crystal & symmetry & system & functional & remark & result \\
\hline
Co$_3$Ni & Pm$\bar{3}$m, no. 221 & (111) surface, 6.0 Å thin film & r2SCAN & - & magnetic moment 1.56 μB per atom \\
ZrCoGe & Pnma, no. 62 & (100) surface, 13.0 Å thin film & HSEsol & doubtful: it includes the strain energy of another functional's geometry & surface formation energy 2.37 J m-2 \\
Sr$_2$ZrTiO$_6$ & I4/m, no. 87 & (100) surface, 11.2 Å thin film & PBEsol & - & computed E$_{gap}$ 2.98 eV \\
ScCu4Al & F-43m & neutral Cu-on-Sc antisite, 24-atom cell, from the pure elements & optB88-vdW & doubtful: it includes the strain energy of another functional's geometry & formation enthalpy 1.78 eV \\
Y$_4$AsSe$_3$ & Cmmm, no. 65 & neutral selenium vacancy (site 2 of 2), periodic cell with 32 atoms & HSE06 & - & N(E) within ~0.4 eV of E$_F$ 0.384 states/eV per atom \\
LaBiO2Te & I4mm & (100) surface, 4.0 Å film & r2SCAN & - & surface formation energy 0.61 J m-2 \\
BaZn2GaP & I4mm & neutral Ga-on-Zn antisite, 25-atom cell & r2SCAN & - & average outward breathing displacement of the defect's nearest neighbours 0.019 Å; largest displacement of a host atom 0.052 Å \\
TiPt3Se8 & P-3m1 & - & GFN1-xTB (tight binding) & doubtful: the average over energy may be far from the value at the Fermi level itself, and can even change the other way & N(E) within ~0.4 eV of E$_F$ 0.709 states/eV per atom \\
Ti2In2N & R-3m & neutral O interstitial, 35-atom cell & BEEF-vdW & - & N(E) within ~0.4 eV of E$_F$ 0.529 states/eV per atom \\
PdCl2 & - & sheet & r2SCAN & - & electron affinity (EA) 5.52 eV \\
Ru$_5$Al$_6$ & C2/m, no. 12 & neutral aluminum vacancy (6-fold site), periodic cell with 33 atoms & HISS & - & N(E) within ~0.4 eV of E$_F$ 0.374 states/eV per atom \\
FeIr$_2$Pd & R3m, no. 160 & (11$\bar{2}$0) surface, 6.7 Å thin film & r2SCAN & - & surface formation energy 2.31 J m-2 \\
wurtzite-stannite Cu$_2$HgGeS$_4$ & - & chlorine substitutional on sulfur (site 3 of 3), 1 in every 16 substituted & PBEsol & - & computed highest occupied to lowest unoccupied eigenvalue gap 0.000 eV \\
Sc$_3$Pd$_2$Zn$_3$ & P$\bar{6}$2m, no. 189 & - & r2SCAN & - & volume per atom 18.0 Å^3/atom \\
Pd6ZnIn5 & C2/m & (010) surface, 13.7 Å film & r2SCAN & - & surface formation energy 0.87 J m-2 \\
Ir4Ni & R-3m & (10-11) surface, 7.0 Å film & HSE06 & doubtful: it includes the strain energy of another functional's geometry & surface formation energy 3.16 J m-2 \\
Co3Cu & P4/mmm & (110) surface, 8.7 Å film & HSE06 & doubtful: it includes the strain energy of another functional's geometry & surface formation energy 1.59 J m-2 \\
CuAlGe & F-43m & neutral Cu-on-Al antisite, 24-atom cell & optB86b-vdW & - & N(E) within ~0.4 eV of E$_F$ 0.289 states/eV per atom \\
Ca3Pd4Sn2 & C2/m & (010) surface, 6.8 Å film & r²SCAN+SOC & doubtful & N(E) within ~0.2 eV of E$_F$ 0.613 states/eV per atom \\
Ca$_2$Cu$_3$ & P$\bar{3}$m1, no. 164 & (11$\bar{2}$0) surface, 8.2 Å thin film & v2-sregTM & - & vacuum work function 3.38 eV \\
NiRhF$_6$ & R$\bar{3}$, no. 148 & - & HSE06 & - & computed highest occupied to lowest unoccupied eigenvalue gap 1.950 eV; maximum site-projected spin moment 1.798 μB \\
NpO2F2 & R-3m & sheet, 1 layer & rVV10 & - & energy of cleavage 0.24 J m-2 \\
Y$_2$Ir$_4$RhB$_4$ & Fmmm, no. 69 & palladium substitutional on iridium (site 1 of 2), 1 in every 12 substituted & PBEsol & - & N(E) within ~0.4 eV of E$_F$ 0.317 states/eV per atom \\
WTiMo2Se8 & Cm & N substituting for Se (site 4 of 8), 1 in 16 & r²SCAN+D3(BJ) & - & lattice parameter a 26.57 Å; b lattice parameter 3.305 Å; lattice constant c 5.758 Å; average distance from the dopant site to its 3 nearest neighbors 1.957 Å; ΔV/V (per-atom volumes) -0.841 % \\
Ca3Cu4 & R-3 & Ag substituting for Cu (site 1 of 3), 1 in 16 & PBEsol & - & substitutional energy -0.35 eV \\
In$_3$SnBi & P2$_1$/m, no. 11 & - & SevenNet-l3i5 (machine-learned potential) & - & frequency of the lowest Γ-point optical mode (negative values denote imaginary frequencies) 10.89 cm^-1 \\
CsIrS2 & P63/mmc & (11-20) surface, 3.8 Å film & r2SCAN & doubtful & vacuum work function 2.35 eV \\
Co3Pt3Ni & R3m & (11-20) surface, 5.3 Å film & EAM (force field) & - & surface formation energy 2.43 J m-2 \\
YbZnSn & P63mc & (10-10) surface, 8.0 Å film & r²SCAN+SOC & doubtful: it includes the strain energy of another functional's geometry & surface formation energy 1.24 J m-2 \\
La$_2$IrPd & Fm$\bar{3}$m, no. 225 & nickel substitutional on iridium, 1 in every 8 substituted & r²SCAN+rVV10 & - & N(E) within ~0.4 eV of E$_F$ 0.582 states/eV per atom \\
Pd$_5$Sn & C2/m, no. 12 & platinum substitutional on palladium (site 3 of 3), 1 in every 30 substituted & SOGGA & - & N(E) within ~0.4 eV of E$_F$ 0.813 states/eV per atom \\
AuCu2SiS4 & I-42m & (100) surface, 13.4 Å film & r²SCAN+SOC & doubtful: it includes the strain energy of another functional's geometry & surface formation energy 0.51 J m-2 \\